Computed values

compound  space group  system  theory  result
MoSeTe  -  2D form  PET-OMat-S (machine-learned potential)  heat of formation -0.47 eV atom⁻¹
YCuSe$_2$  P2$_1$/c  -3% biaxial strain in the (100) plane  GGA-PBEsol  theoretical smallest direct gap 1.031 eV